DFT results

With DFT-PBEsol, we obtain for ordered Ga₀.₅Al₀.₅N (space group P4/mmm) (-1.5% strain applied along the [100] axis) an energy relative to the unstrained cell of 3.063 meV/atom and a uniaxial stress, positive in tension of -7.342 GPa.
Calculations on InAg (space group Pmma) with DFT-PBEsol yield a formation energy of -0.01 eV/atom.
With vdW-DF3-opt1, we obtain for WZrN₂ (space group P6̄m2) a density of states within about 0.2 eV of the Fermi level of 0.397 states/eV per atom and a mean Fermi velocity of 5.834 10⁵ m/s.
Calculations on Zn3MoN4 (space group I-42m) with DFT-r2SCAN (remark: without LO-TO splitting) yield a highest zone-center phonon frequency of 847 cm-1.
With DFT-HSE06, we obtain for CaSrBa₂C₄O₁₂ (space group Pm) a volume of 14.2 Å³/atom.
With r2SCAN+rVV10, we obtain for eta-AuSn4 (space group Ccce) (+3% uniaxial strain along [100], other dimensions held) a density of states within about 0.2 eV of the Fermi level of 0.435 states/eV per atom.
Calculations on LiFe₅ (space group P4/mmm) with DFT-HSE06 yield a formation energy of 0.09 eV/atom.
Calculations on CaInLaGa (space group F-43m) with PET-OMat-S (machine-learned potential) (remark: without LO-TO splitting) yield a highest zone-center phonon frequency of 155 cm-1.
With AM05, we obtain for Ce₃LiNa₂S₆ (space group C2/m) a calculated band gap of 0.00 eV.
With DFT-PBEsol, we obtain for ZnCdSrSi₂ (space group I4̄m2) a density of states within about 0.2 eV of the Fermi level of 0.197 states/eV per atom, a Drude plasma energy (mean over directions) of 3.918 eV, a Drude plasma energy (in the basal plane) of 4.203 eV, a Drude plasma energy (along c) of 3.274 eV, a resistivity times mean free path, ρλ (mean over directions) of 27.34 10⁻¹⁶ Ω m² and a resistivity times mean free path, ρλ (in the basal plane) of 24.26 10⁻¹⁶ Ω m².
Calculations on Pb4S3Te (space group R3m) with DFT (LDA) (remark: doubtful: it includes the strain energy of another functional's geometry) yield a formation energy of -0.32 eV/atom.
With DFT-r2SCAN, we obtain for HgZrS₂ (space group R3̄m) a lowest optical phonon at the zone centre (negative if imaginary) of 19.66 cm⁻¹.
With PET-OMat-S (machine-learned potential), we obtain for CdO (cadmium monoxide) (space group P3m1) a lowest optical phonon at the zone centre (negative if imaginary) of 32.35 cm⁻¹.
Calculations on Pb₃SnS₃Se (space group Pmmm) with HISS+SOC (remark: doubtful: the cell and its end members may not have kept one structure) yield an energy of mixing from Pb4S3Se and Sn4S3Se in the Pmmm structure of 2.803 meV/atom.
With DFT-PBEsol, we obtain for Au2AgZn (space group P4/mmm) a lowest optical phonon at the zone centre (negative if imaginary) of 67.27 cm⁻¹, a resistivity from phonons at 300 K (in the basal plane) of 4.516 μΩ cm, a resistivity from phonons at 300 K (along c) of 5.441 μΩ cm, an electron-phonon coupling constant λ of 0.294 and an electrons' mean free path at 300 K of 19.50 nm.
With HSE06+D3(BJ), we obtain for TaS₂ (tantalum disulphide) (space group R3̄m) ((0001)-plane biaxial strain: -2.4%) a calculated band gap of 0.00 eV.
With HSE06+BSE, we obtain for Na₂HfO₃ (sodium hafnate) (space group C2/c) a binding energy of the lowest direct exciton of 0.848 eV, an energy of the lowest bright exciton of 4.289 eV and a refractive index at 589 nm with excitons of 1.784.
Calculations on B₇NSb₆ (space group R3) with DFT-r2SCAN yield a lowest optical phonon at the zone centre (negative if imaginary) of 129.7 cm⁻¹, a mean electronic relative permittivity of 11.82 and a long-wavelength refractive index (mean over directions) of 3.438.
Calculations on In₂MnSc₃ (space group P4/mmm) with PBEsol+SOC yield a calculated band gap of 0.00 eV.
With optB88-vdW, we obtain for IF3 (space group Cmc21) a calculated smallest direct gap of 1.685 eV.
With PET-OMAD-S+D3(BJ) (machine-learned potential), we obtain for ScBiSe3 (space group P21/m) a volume of 25.1 Å³/atom.
With TPSSh, we obtain for ZnMgSeTe (space group Cc) a calculated smallest direct gap of 2.659 eV.
With HSE06+D3(BJ), we obtain for Bi₃SbS₄Te₂ (space group Pm) a mean electron effective mass of 0.18 m_e.
With DFT-PBEsol, we obtain for Sn₃RhLa (space group I4mm) a formation energy of -0.70 eV/atom.